DFT results

According to harmonic transition-state theory on optB88-vdW//rev-vdW-DF2, the reaction HfI2* + H* → HfI* + HI* on Si-terminated HfSi(210) (axes b < c < a) (remark: the same calculation in rev-vdW-DF2 missed its lab check on barriers; the saddle is only one stage's, and another may be higher; DFT didn't follow the whole path) has a log10 k_fwd (s⁻¹ per site, unit coverages) at 200 °C of -15.9, a log10 k_fwd (s⁻¹ per site, unit coverages) at 300 °C of -10.8, a log10 k_fwd (s⁻¹ per site, unit coverages) at 400 °C of -7.3 and a log10 k_b (s⁻¹ per site, unit coverages) at 300 °C of 9.0.